DFT results

## Ti4Ta4SiGe3 in Amm2, -1.2% biaxial strain in the (100) plane
r²SCAN results
remark: without LO-TO splitting
highest zone-center phonon: 384 cm-1

## Al3Ga2PAs4 in Imm2, at 1 GPa
HSE results
remark: without LO-TO splitting
highest zone-center phonon: 434 cm-1

## titanium oxide TiO2 in Pna21, -2% uniaxial strain along [010]
r²SCAN results
remark: without LO-TO splitting
highest zone-center phonon: 1011 cm-1
experimental value: unstrained TiO2 (rutile, P42/mnm): highest zone-centre phonon 826 cm⁻¹ (B2g, highest Raman-active mode)

## NbCuSn intermetallic in P63/mmc
r²SCAN results
remark: without LO-TO splitting
highest zone-center phonon: 212 cm-1

## ZnPb3STe3 in R3m, on the lattice of Hg3ZnSTe3
PET-OMAD-S (machine-learned potential) results
remark: without LO-TO splitting
highest zone-center phonon: 333 cm-1

## TaIrRhZn intermetallic in I-4m2, +0.75% uniaxial strain along [001]
GGA-PBEsol results
remark: without LO-TO splitting
highest zone-center phonon: 204 cm-1

## lanthanum platinum arsenide LaPtAs in P63/mmc
SevenNet-0 (machine-learned potential) results
remark: without LO-TO splitting
highest zone-center phonon: 170 cm-1

## Ni3Sn intermetallic in I4/mmm
GGA-PBEsol results
remark: without LO-TO splitting
highest zone-center phonon: 262 cm-1

## RuIrNiAl3 intermetallic in P4mm
SevenNet-l3i5 (machine-learned potential) results
remark: without LO-TO splitting
highest zone-center phonon: 391 cm-1

## Hf2N2Se in P63/mmc, +1.5% biaxial strain in the (0001) plane
HSE results
remark: without LO-TO splitting
highest zone-center phonon: 671 cm-1

## Pd3TeSe5 in R3
r²SCAN results
remark: without LO-TO splitting
highest zone-center phonon: 220 cm-1

## C54-TiSi2, -3.6% biaxial strain in the (001) plane, other dimensions held
HSE results
remark: without LO-TO splitting
highest zone-center phonon: 473 cm-1

## LaZr2Ir2 intermetallic in I4/mmm, at 3 GPa
r²SCAN results
remark: without LO-TO splitting
highest zone-center phonon: 233 cm-1

## ZnSrSbH in P3m1
GGA-PBEsol results
remark: without LO-TO splitting
highest zone-center phonon: 1247 cm-1

## Ga4Al2BAs7 in R3m
r²SCAN results
remark: without LO-TO splitting
highest zone-center phonon: 633 cm-1

## Na2CdSTe in P3m1
r²SCAN results
remark: without LO-TO splitting
highest zone-center phonon: 253 cm-1